With HSE06, we obtain for a complex of the H interstitial and substitutional N on the O site in θ-Al2O3 (charge -1, spin 1/2, on the O site with 3 Al at a mean 1.83 Å, about Cs symmetry, nucleus: H with 1 N at 1.09 Å, part of the defect and with the most spin) (remark: this charge is never the stable one) a principal ¹H hyperfine value (smallest in size) of -33.0 MHz, a principal ¹H hyperfine value (middle in size) of -37.0 MHz and a principal ¹H hyperfine value (largest in size) of 66.5 MHz.